Relaxed structures from a DFT study of Ni on Ga's site at the Ga core of the Frank partial of vacancy type in GaAs (F-43m)

They can include metastable forms and reference structures, such as a clean host or a free molecule. Learned potentials proposed many of the starting structures, and made any amorphous part.

The defect in the dipole's cell (As308Ga307Ni, net moment 1 μB), relaxed in r2SCAN:
616
Lattice="21.3215 -21.2769 -1.8854 20.0624 21.2769 1.9412 0 0 16.0337" pbc="T T T"
As 23.971 -11.87 0.05
Ga 26.29 -11.027 0.025
As 26.293 -8.568 0.029
Ga 28.535 -7.567 -0.004
As 33.055 -7.408 0.035
Ga 7.864 -6.648 0.046
As 21.696 -5.306 0.048
As 28.505 -5.153 -0.002
Ga 23.994 -4.53 0.023
As 7.913 -4.176 0.034
Ga 30.545 -3.795 0.024
As 35.292 -3.722 0.045
Ga 10.275 -3.62 -0.029
Ga 3.357 -2.96 0.032
As 24.142 -2.1 0.023
Ga 26.442 -1.236 -0.044
As 3.506 -0.474 0.044
As 19.117 -18.342 0.095
Ga 21.501 -17.578 0.096
As 21.588 -15.115 0.075
Ga 23.945 -14.333 0.06
Ga 16.955 -14.096 0.081
As 17.002 -11.633 0.073
Ga 19.347 -10.946 0.066
Ga 12.428 -10.412 0.082
As 19.373 -8.497 0.063
As 12.441 -7.955 0.093
Ga 21.695 -7.752 0.05
Ga 14.809 -7.392 0.062
Ga 35.275 -6.243 0.051
As 14.84 -4.959 0.063
Ga 17.185 -4.326 0.069
Ga 37.651 -2.848 0.053
As 17.241 -1.907 0.095
Ga 19.559 -1.174 0.075
Ga 12.698 -0.59 0.099
As 37.737 -0.353 0.051
As 30.595 0.518 0.103
Ga 14.95 2.131 0.217
Ga 29.87 -1.658 0.899
As 12.596 1.743 0.872
Ga 9.47 7.591 1.789
As 7.362 6.195 1.94
As 14.088 7.677 1.924
As 9.529 10.054 1.88
As 16.306 11.035 1.949
Ga 11.676 11.372 1.911
Ga 27.461 -14.277 2.035
As 27.474 -11.771 2.039
Ga 29.677 -10.588 2.016
As 29.744 -8.118 2.031
Ga 25.124 -7.794 2.037
As 25.078 -5.358 2.035
Ga 27.325 -4.48 2.01
As 31.907 -4.245 2.03
As 4.508 -3.841 2.034
Ga 6.895 -3.169 2.037
Ga 34.074 -2.914 2.043
Ga 23.025 -1.262 2.046
As 7.177 -0.654 2.026
As 34.102 -0.289 2.043
Ga 4.819 0.318 2.023
As 23 1.167 2.047
Ga 25.316 1.923 2.041
As 4.973 2.822 2.012
As 32.19 3.518 2.05
Ga 7.378 3.614 2.019
Ga 34.57 4.044 2.034
As 25.318 4.335 2.025
As 18.537 4.526 2.043
Ga 27.674 4.879 2.033
Ga 20.829 5.298 2.026
As 34.664 6.526 2.018
As 27.733 7.323 2.013
As 20.847 7.738 1.992
Ga 30.106 7.85 2.013
Ga 23.165 8.469 1.997
Ga 16.339 8.594 1.962
As 30.122 10.309 2.003
As 23.189 10.914 1.982
Ga 25.531 11.588 1.99
Ga 18.615 11.868 1.964
As 25.564 14.039 1.979
As 18.639 14.323 1.955
Ga 20.98 15.102 1.966
As 21.049 17.562 1.96
As 22.688 -18.405 2.105
Ga 17.95 -17.492 2.1
As 25.123 -15.141 2.068
As 18.066 -15.014 2.085
Ga 20.425 -14.281 2.081
As 20.473 -11.82 2.07
As 13.543 -11.345 2.075
Ga 22.806 -11.054 2.057
Ga 15.895 -10.721 2.077
As 22.819 -8.603 2.054
As 15.916 -8.269 2.077
As 8.956 -7.576 2.058
Ga 18.263 -7.623 2.069
Ga 11.305 -6.969 2.067
Ga 31.878 -6.758 2.06
As 18.287 -5.185 2.073
As 11.32 -4.484 2.072
Ga 20.601 -4.453 2.059
Ga 13.727 -4.113 2.069
As 27.473 -2.063 2.059
As 20.703 -2.018 2.061
As 13.7 -1.717 2.078
Ga 16.076 -1.068 2.082
Ga 38.971 0.455 2.055
Ga 31.926 1.055 2.1
As 16.253 1.325 2.092
Ga 18.524 2.095 2.062
Ga 13.991 5.281 2.127
As 11.568 4.761 2.541
Ni 29.372 -1.45 3.238
As 12.742 1.506 3.388
As 10.848 6.902 3.663
Ga 30.478 -3.488 3.88
Ga 12.892 8.306 3.906
As 12.883 10.744 3.923
As 15.148 14.262 3.943
As 17.508 17.601 3.95
Ga 26.283 -11.01 4.044
As 26.299 -8.542 4.044
As 12.442 -7.946 4.048
Ga 28.526 -7.481 4.03
As 28.52 -5.054 4.03
Ga 3.358 -2.963 4.03
As 3.511 -0.478 4.003
As 30.656 0.224 4.035
Ga 1.175 0.397 3.999
Ga 35.392 0.514 4.034
Ga 15.038 2.123 4.028
As 8.555 2.617 4.048
As 35.636 3.045 4.038
Ga 3.755 3.657 3.998
As 28.769 3.985 4.029
As 21.918 4.444 4.036
Ga 24.229 5.173 4.039
Ga 17.432 5.352 4.046
As 31.207 6.93 4.029
Ga 33.574 7.469 4.026
As 24.277 7.606 4.001
As 17.439 7.785 3.986
Ga 26.62 8.25 3.99
Ga 19.738 8.585 3.997
As 26.644 10.688 3.989
As 19.75 11.033 3.975
Ga 29.016 11.238 4.004
Ga 15.131 11.786 3.952
Ga 22.078 11.791 3.984
As 22.122 14.248 3.973
Ga 24.476 14.96 3.985
Ga 17.469 15.134 3.956
Ga 19.877 18.399 3.959
As 19.985 20.876 3.951
As 19.12 -18.342 4.108
Ga 21.504 -17.58 4.111
As 21.588 -15.115 4.088
Ga 23.944 -14.332 4.076
Ga 16.941 -14.116 4.086
As 23.969 -11.864 4.063
As 16.995 -11.649 4.078
Ga 19.34 -10.955 4.074
Ga 12.432 -10.403 4.064
As 19.369 -8.505 4.072
Ga 21.691 -7.759 4.062
Ga 14.806 -7.374 4.087
As 33.072 -7.434 4.051
Ga 7.857 -6.644 4.062
Ga 35.278 -6.239 4.055
As 21.694 -5.315 4.064
As 14.83 -4.935 4.096
Ga 23.993 -4.544 4.058
Ga 17.18 -4.322 4.077
As 7.898 -4.169 4.066
As 35.285 -3.717 4.054
Ga 37.645 -2.848 4.066
As 24.095 -2.115 4.081
As 17.241 -1.903 4.064
Ga 19.559 -1.167 4.05
Ga 26.375 -1.245 4.121
Ga 12.701 -0.782 4.135
As 37.736 -0.353 4.058
As 26.416 1.13 4.061
As 19.563 1.263 4.092
Ga 21.868 2.009 4.051
As 15.167 4.518 4.087
Ga 31.131 4.474 4.056
Ga 10.265 -3.645 4.178
Ga 8.248 0.113 4.15
Ga 11.027 3.101 4.253
As 10.349 -1.225 4.817
Ga 28.707 1.641 4.775
Ga 9.556 7.348 5.785
As 9.595 9.903 5.828
Ga 29.71 -10.636 5.947
As 31.79 -4.095 5.936
As 7.351 6.157 5.901
As 13.991 7.546 5.939
Ga 11.68 11.341 5.932
Ga 27.496 -14.299 6.046
As 27.489 -11.789 6.033
As 29.769 -8.148 5.994
Ga 25.138 -7.762 6.048
Ga 31.839 -6.66 5.99
As 4.471 -3.856 6.044
Ga 34.049 -2.919 6.046
Ga 4.671 0.34 6.033
Ga 31.961 0.813 6.042
Ga 25.239 1.897 6.049
As 4.957 2.824 6.002
As 32.158 3.37 6.027
Ga 7.378 3.606 6.019
Ga 34.527 4.002 6.038
As 25.346 4.324 6.028
Ga 27.693 4.984 5.993
Ga 20.812 5.288 6.041
As 34.647 6.494 6.031
As 27.72 7.397 6
As 20.859 7.73 5.998
Ga 30.106 7.868 6.025
Ga 16.252 8.526 5.98
Ga 23.174 8.47 6.001
As 30.128 10.322 6.013
As 23.191 10.913 5.989
As 16.283 10.989 5.961
Ga 25.537 11.569 5.998
Ga 18.595 11.845 5.974
As 25.563 14.025 5.992
As 18.629 14.308 5.964
Ga 20.972 15.093 5.973
As 21.048 17.556 5.964
As 22.7 -18.405 6.118
Ga 17.942 -17.491 6.107
As 25.141 -15.143 6.076
As 18.061 -15.013 6.093
Ga 20.42 -14.278 6.088
As 20.474 -11.815 6.079
As 13.53 -11.33 6.08
Ga 22.807 -11.043 6.067
Ga 15.89 -10.739 6.082
As 22.831 -8.588 6.064
As 15.913 -8.292 6.079
As 8.969 -7.584 6.064
Ga 18.256 -7.632 6.077
Ga 11.353 -7.099 6.079
As 25.133 -5.318 6.057
As 18.274 -5.196 6.079
As 11.405 -4.669 6.086
Ga 20.587 -4.463 6.067
Ga 27.378 -4.361 6.057
Ga 13.738 -4.01 6.102
Ga 6.836 -3.17 6.067
As 20.633 -2.029 6.073
As 27.697 -1.958 6.111
As 13.849 -1.565 6.141
Ga 22.943 -1.269 6.063
Ga 16.196 -1.027 6.084
As 6.927 -0.638 6.087
As 34.176 -0.33 6.058
Ga 38.978 0.454 6.064
As 22.951 1.159 6.052
As 16.053 1.377 6.134
Ga 18.388 2.111 6.08
As 18.508 4.537 6.07
Ga 13.896 5.095 6.074
As 12.108 3.449 6.386
As 10.381 -1.189 7.344
Ga 28.637 1.761 7.263
As 10.705 6.88 7.84
Ga 12.828 8.223 7.938
As 12.873 10.688 7.935
Ga 26.286 -11.034 8.044
As 26.287 -8.579 8.046
Ga 28.531 -7.602 8.019
As 33.035 -7.374 8.005
As 28.511 -5.199 8.029
Ga 30.55 -3.851 8.03
Ga 10.275 -3.62 7.987
Ga 3.358 -2.96 8.05
Ga 29.477 -1.692 8.005
Ga 26.319 -1.273 8.017
Ga 8.336 0.209 7.965
Ga 1.172 0.398 8.039
As 26.407 1.118 8.039
As 8.589 2.827 8.046
As 35.627 3.042 8.046
Ga 3.775 3.656 8.007
As 28.742 4.068 7.999
As 21.925 4.445 8.039
Ga 31.129 4.439 8.017
Ga 24.233 5.178 8.015
As 31.21 6.907 8.021
Ga 33.567 7.478 8.028
As 24.273 7.609 8.012
As 17.447 7.784 7.982
Ga 26.621 8.233 8.021
Ga 19.745 8.582 7.992
As 26.643 10.675 8.008
As 19.75 11.029 7.981
Ga 29.01 11.235 8.014
Ga 15.114 11.773 7.956
Ga 22.076 11.786 7.99
As 22.113 14.241 7.981
As 15.141 14.257 7.95
Ga 24.462 14.949 7.989
Ga 17.466 15.13 7.964
As 17.513 17.601 7.956
Ga 19.885 18.402 7.967
As 20.01 20.879 7.96
As 19.114 -18.343 8.113
Ga 21.499 -17.579 8.114
As 21.586 -15.117 8.091
Ga 23.942 -14.335 8.078
Ga 16.943 -14.109 8.097
As 23.968 -11.873 8.066
As 16.995 -11.644 8.089
Ga 19.341 -10.954 8.083
Ga 12.426 -10.416 8.097
As 19.368 -8.504 8.08
As 12.438 -7.959 8.108
Ga 21.69 -7.759 8.069
Ga 14.805 -7.395 8.078
Ga 7.864 -6.648 8.062
Ga 35.267 -6.236 8.06
As 21.69 -5.316 8.07
As 14.834 -4.962 8.08
Ga 23.988 -4.543 8.058
Ga 17.178 -4.328 8.085
As 7.913 -4.176 8.051
As 35.274 -3.719 8.052
Ga 37.64 -2.848 8.067
As 24.048 -2.114 8.075
As 17.22 -1.908 8.107
Ga 19.53 -1.171 8.084
Ga 12.699 -0.59 8.113
As 3.506 -0.473 8.062
As 37.734 -0.354 8.071
As 30.566 0.458 8.052
Ga 35.389 0.514 8.071
As 19.566 1.26 8.054
Ga 21.868 2.01 8.055
As 15.108 4.534 8.119
Ga 17.388 5.354 8.08
Ga 14.952 2.129 8.234
Ga 10.729 4.371 8.162
As 12.597 1.743 8.887
Ga 9.471 7.592 9.795
As 14.091 7.675 9.942
As 9.531 10.056 9.88
Ga 11.667 11.395 9.906
Ga 29.686 -10.614 10.026
As 29.757 -8.153 10.039
Ga 31.878 -6.762 10.047
Ga 27.402 -4.372 10.029
As 31.885 -4.235 10.032
As 27.708 -1.945 10.048
As 7.178 -0.654 10.042
Ga 4.821 0.318 10.04
Ga 25.312 1.937 10.048
As 4.974 2.821 10.028
As 32.159 3.449 10.047
Ga 7.379 3.614 10.034
Ga 34.542 4.017 10.047
As 25.305 4.345 10.039
Ga 27.657 4.885 10.028
Ga 20.83 5.299 10.043
As 7.363 6.195 9.953
As 34.65 6.506 10.034
As 27.731 7.326 10.018
As 20.848 7.738 10.009
Ga 30.107 7.838 10.027
Ga 23.165 8.47 10.013
Ga 16.34 8.594 9.979
As 30.122 10.301 10.018
As 23.19 10.914 9.999
As 16.307 11.035 9.966
Ga 25.533 11.584 10.002
Ga 18.616 11.867 9.981
As 25.564 14.036 9.994
As 18.639 14.322 9.972
Ga 20.98 15.101 9.984
As 21.05 17.561 9.977
As 22.687 -18.407 10.121
Ga 17.944 -17.493 10.115
As 25.122 -15.145 10.084
As 18.064 -15.014 10.101
Ga 20.425 -14.279 10.097
Ga 27.462 -14.284 10.05
As 20.477 -11.816 10.086
As 27.474 -11.783 10.054
As 13.541 -11.348 10.091
Ga 22.813 -11.046 10.073
Ga 15.893 -10.725 10.093
As 22.835 -8.589 10.069
As 15.912 -8.273 10.093
Ga 25.144 -7.764 10.052
As 8.956 -7.577 10.074
Ga 18.259 -7.627 10.085
Ga 11.305 -6.97 10.083
As 25.143 -5.315 10.052
As 18.277 -5.19 10.089
As 11.318 -4.484 10.089
Ga 20.59 -4.457 10.075
Ga 13.725 -4.113 10.086
As 4.509 -3.843 10.05
Ga 6.896 -3.17 10.053
Ga 34.071 -2.918 10.06
As 20.641 -2.02 10.079
As 13.695 -1.716 10.096
Ga 22.936 -1.249 10.06
Ga 16.07 -1.069 10.102
As 34.091 -0.305 10.064
Ga 38.967 0.454 10.074
Ga 31.885 0.961 10.068
As 22.991 1.177 10.061
As 16.252 1.324 10.111
Ga 18.523 2.095 10.081
As 18.538 4.526 10.061
Ga 13.992 5.28 10.146
As 11.567 4.765 10.556
As 12.741 1.508 11.405
As 10.846 6.908 11.675
Ga 12.886 8.318 11.914
As 12.872 10.76 11.925
Ga 28.509 -7.581 12.035
As 28.492 -5.188 12.034
Ga 30.543 -3.863 12.025
Ga 3.358 -2.964 12.046
As 24.039 -2.118 12.046
As 3.512 -0.479 12.018
Ga 1.175 0.395 12.015
Ga 15.038 2.123 12.048
Ga 3.754 3.654 12.014
As 31.21 6.913 12.04
Ga 33.573 7.466 12.041
As 24.276 7.611 12.018
As 17.439 7.785 12.004
Ga 26.62 8.251 12.002
Ga 19.739 8.584 12.015
As 26.645 10.689 12.003
As 19.751 11.032 11.993
Ga 29.017 11.236 12.018
Ga 15.127 11.789 11.965
Ga 22.079 11.79 12.001
As 22.123 14.247 11.991
As 15.141 14.264 11.953
Ga 24.477 14.957 12
Ga 17.465 15.133 11.971
As 17.504 17.601 11.963
Ga 19.875 18.398 11.975
As 19.983 20.875 11.969
As 19.117 -18.343 12.122
Ga 21.501 -17.583 12.126
As 21.585 -15.12 12.103
Ga 23.94 -14.341 12.092
Ga 16.944 -14.113 12.103
As 23.961 -11.877 12.08
As 16.996 -11.647 12.095
Ga 19.342 -10.955 12.091
Ga 26.274 -11.037 12.059
Ga 12.434 -10.401 12.08
As 26.277 -8.58 12.059
As 19.369 -8.505 12.087
As 12.442 -7.944 12.064
Ga 21.692 -7.761 12.074
Ga 14.806 -7.374 12.103
As 33.063 -7.428 12.058
Ga 7.858 -6.644 12.078
Ga 35.276 -6.247 12.071
As 21.692 -5.319 12.074
As 14.827 -4.935 12.113
Ga 23.991 -4.547 12.053
Ga 17.177 -4.323 12.095
As 7.899 -4.169 12.083
As 35.283 -3.726 12.066
Ga 37.644 -2.848 12.08
As 17.229 -1.903 12.09
Ga 29.473 -1.692 12.107
Ga 26.307 -1.28 12.065
Ga 19.541 -1.165 12.081
As 37.726 -0.353 12.075
As 30.567 0.458 12.089
Ga 35.377 0.515 12.061
As 26.403 1.113 12.058
As 19.561 1.265 12.111
Ga 21.866 2.013 12.068
As 8.555 2.618 12.063
As 35.625 3.044 12.056
As 28.742 4.073 12.06
As 21.918 4.447 12.055
Ga 31.128 4.448 12.067
As 15.168 4.518 12.106
Ga 24.229 5.18 12.059
Ga 17.434 5.352 12.064
Ga 10.266 -3.645 12.196
Ga 12.702 -0.779 12.155
Ga 8.25 0.114 12.167
Ga 11.026 3.106 12.268
As 10.35 -1.224 12.836
Ga 28.626 1.776 12.834
Ga 9.558 7.342 13.804
As 9.597 9.895 13.848
As 7.351 6.154 13.918
As 13.985 7.555 13.95
Ga 11.676 11.343 13.94
Ga 29.714 -10.65 13.975
As 29.768 -8.17 14.017
Ga 27.376 -4.376 14.022
As 27.685 -1.97 13.963
Ga 4.671 0.338 14.049
Ga 25.241 1.895 14.05
As 4.957 2.822 14.018
Ga 7.378 3.604 14.037
As 25.348 4.327 14.045
Ga 27.683 5.029 14.041
As 34.649 6.5 14.048
As 27.718 7.432 14.029
As 20.861 7.73 14.017
Ga 30.112 7.868 14.036
Ga 16.249 8.528 13.996
Ga 23.175 8.47 14.022
As 30.13 10.324 14.027
As 23.192 10.913 14.008
As 16.278 10.991 13.975
Ga 25.538 11.568 14.015
Ga 18.592 11.845 13.99
As 25.564 14.024 14.009
As 18.626 14.307 13.978
Ga 20.971 15.093 13.989
As 21.047 17.556 13.979
As 22.699 -18.405 14.134
Ga 17.945 -17.49 14.123
As 25.141 -15.145 14.093
As 18.064 -15.01 14.111
Ga 20.423 -14.278 14.105
Ga 27.496 -14.304 14.064
As 20.475 -11.815 14.096
As 27.49 -11.796 14.051
As 13.534 -11.321 14.098
Ga 22.808 -11.045 14.084
Ga 15.895 -10.733 14.098
As 22.83 -8.589 14.079
As 15.916 -8.287 14.095
Ga 25.137 -7.767 14.063
As 8.97 -7.583 14.081
Ga 18.26 -7.629 14.092
Ga 11.354 -7.098 14.097
Ga 31.869 -6.737 14.055
As 25.128 -5.321 14.058
As 18.277 -5.193 14.094
As 11.405 -4.668 14.104
Ga 20.59 -4.46 14.079
As 31.86 -4.205 14.052
Ga 13.739 -4.009 14.12
As 4.471 -3.857 14.06
Ga 6.836 -3.17 14.083
Ga 34.076 -2.931 14.072
As 20.649 -2.027 14.088
Ga 22.965 -1.268 14.076
Ga 16.197 -1.027 14.112
As 6.927 -0.638 14.103
As 34.158 -0.334 14.079
Ga 38.978 0.453 14.079
Ga 31.95 0.832 14.102
As 22.953 1.161 14.069
Ga 18.39 2.111 14.1
As 32.159 3.386 14.064
Ga 34.529 4.01 14.061
As 18.51 4.538 14.089
Ga 13.893 5.102 14.087
Ga 20.814 5.287 14.062
As 13.849 -1.564 14.163
As 16.054 1.377 14.154
As 12.108 3.454 14.401
Ga 28.646 1.785 15.315
As 10.38 -1.189 15.364
As 10.703 6.881 15.863
Ga 8.334 0.209 15.983
Ga 3.774 3.655 16.023
As 28.752 4.097 16.03
Ga 31.139 4.467 16.049
Ga 24.238 5.173 16.038
As 31.214 6.929 16.041
Ga 33.574 7.489 16.045
As 24.275 7.605 16.033
As 17.445 7.786 15.997
Ga 12.824 8.227 15.953
Ga 19.743 8.582 16.009
As 12.867 10.694 15.951
As 26.643 10.683 16.032
As 19.749 11.03 15.997
Ga 29.011 11.236 16.03
Ga 15.111 11.771 15.973
Ga 22.076 11.786 16.008
As 22.112 14.241 15.998
As 15.14 14.255 15.967
Ga 24.462 14.949 16.005
Ga 17.465 15.13 15.98
As 17.513 17.601 15.971
Ga 19.886 18.401 15.982
As 20.01 20.879 15.974
Ga 1.172 0.398 16.054
Ga 35.392 0.515 16.092
As 26.417 1.143 16.05
As 19.572 1.257 16.073
Ga 21.875 2.007 16.075
As 8.589 2.827 16.064
As 35.631 3.046 16.063
As 21.929 4.442 16.06
As 15.105 4.538 16.133
Ga 17.387 5.355 16.097
Ga 26.62 8.243 16.055
Ga 10.73 4.37 16.181
